a Si dangling bond (backed by three O) near the interface of SiO2 on Si0.75Ge0.25(001) strained to Si, 3.6 Å into the amorphous SiO2 from interface 2, total charge 0, reaction: Si• + NH3 → Si-NH2 + H / HSE06 + transition-state theory with a kT/h prefactor (remark: one path at one site in one model; the bonds that change differ from those named; more than one step, with one saddle converged; the products have a lower arrangement; not checked against measurements) / log10 of the zero-point-corrected reverse rate per second (at 125 °C): 9.9 / log10 of the zero-point-corrected reverse rate per second (at 400 °C): 11.4
threefold-coordinated Ge with a dangling bond, bonded to two Ge and one Si, near the interface of SiO2 on strain-relaxed Si0.25Ge0.75(001), 0.5 Å into the Si0.25Ge0.75 from interface 2, total charge 0, reaction: Ge-H + H2O → Ge-OH + H2 / HISS + transition-state theory with a kT/h prefactor (remark: one path at one site in one model; the products have a lower arrangement; not checked against measurements) / log10 of the zero-point-corrected reverse rate per second (at 125 °C): 0.2 / log10 of the zero-point-corrected reverse rate per second (at 400 °C): 5.6